Calculated properties

monoclinic hafnium oxide, $\mathrm{S_{O}}$ defect, 4e position (0.43, 0.17, 0.66), grown under conditions most conducive to this defect | r2SCAN with HSE06 band edges (remark: further charges may be stable) | defect formation energy at the valence band maximum (q = -2) 13.16 eV